| Crystal | System | Theory | Remark | Result |
|---|---|---|---|---|
| the reaction cyclo[C(CH(CH3)2)CHCHC(CH3)(O)CHCH]* + O* → cyclo[C(CH(CH3)2)CHCC(CH3)(O)CHCH]* + OH* on Ru(10-15) | - | optB88-vdW//rev-vdW-DF2 | the same calculation in rev-vdW-DF2 missed its lab check; a much lower path may exist | activation energy E_a (reference: reactants adsorbed separately) 1.84 eV |
| gaseous NbF2⁻ | triplet, anion of: niobium difluoride | PBE0-D3(BJ)//ωB97X-D3(BJ) | the singlet is spin-contaminated, so the true gap is probably about twice this | electronic energy difference (singlet minus triplet) 0.23 eV |
| GaN | Sb_Ga, charge +1, spin 1/2, about C3v symmetry, nucleus: Ga with 4 N at 1.94 to 1.98 Å, 7.34 Å from the atom with the most spin | r2SCAN on HSE06 geometries | - | ⁶⁹Ga quadrupolar coupling constant C_Q 8.71 MHz; Voronoi spin population of the atom 0.001 electrons |
| trimethyl(pyrrolidino)silane adsorbed on amorphous Al2O3 with 7.2 OH per nm² | molecularly adsorbed at 0.90 per nm² | r2SCAN+rVV10 | one small patch, and a learned potential made the glass; the surface is metastable, as it has a lower form; a bond of the surface opens | Bader charge on the adsorbate (net, positive for electron loss) 0.03 e; adsorbate-induced shift of the vacuum level -0.99 eV |
| first intermediate in the aqueous cleavage of the Si-Ge bond of SiH(GeH3)F-GeH3 (a cluster model of SiGe) by F⁻ | 3 further explicit waters, etchant at 1 mol/L, associative path; at this point: adduct | B3LYP-D4/C-PCM | - | length of the Si–Ge bond to the leaving group 2.396 angstrom |
| β-SiC | Ga_i, most stable configuration on the diffusion path | hybrid DFT (HSE06) | a rival form or path lies close; not checked against measurements | defect relaxation volume in charge state +3 at E_F = E_VBM 12.3 Å^3; relaxation volume in charge state +3 with the Fermi level at the conduction band minimum 11.1 Å^3 |
| elementary step SiClF3* → SiF3* + Cl* on the Ru/Si-terminated (110) surface of RuSi in the CsCl structure type | - | harmonic transition-state theory on RPBE//rev-vdW-DF2 | - | log10 of the reverse reaction rate per site in s⁻¹ at unit coverages and 300 °C 0.6; log10 of the reactive sticking coefficient at 300 °C -14.2 |
| free-standing ZrO2 slab (parent phase: cubic Fm-3m, orientation: (111), cation layers: 8) | no adsorbates, symmetry imposed | r2SCAN+rVV10 | this method missed its lab check; keeps its phase only while its symmetry is held | (d_1,2 − d_bulk)/d_bulk for cation planes numbered from the surface (mean over both sides of the slab) -1.7 %; (d_2,3 − d_bulk)/d_bulk for cation planes numbered from the surface (mean over both sides of the slab) 0.3 %; (d_3,4 − d_bulk)/d_bulk for cation planes numbered from the surface (mean over both sides of the slab) -0.1 %; (d_4,5 − d_bulk)/d_bulk for cation planes numbered from the surface (mean over both sides of the slab) 0.1 % |